Computed values

N3SO2F [Cc] was studied in rVV10 (remark: doubtful: two programs disagree under rVV10), where its volume equals 14 A^3/atom.